DFT results

## amorphous SiO2 with 4.1 OH per nm², O atom (in Cl2MoO; bonded to Mo) of the adsorbed product of the step O-H* + O-MoOCl3* → (O)2MoOCl2* + HCl (earlier: MoOCl4 binds at O-H and loses Cl as HCl), coverage 0.69 per nm²
HSE06 ΔSCF on r2SCAN+rVV10 geometries results
remark: its lab check passed, but had no case like this; one small patch, and a learned potential made the glass; the surface is metastable, as it has a lower form; the product may have lower forms
O 1s BE (vs. E_vac of the adsorbate-free surface, one-point calibration to experiment): 538.30 eV
oxygen 1s core-electron binding energy shift (ΔCEBE) from the same level in the substrate: 0.13 eV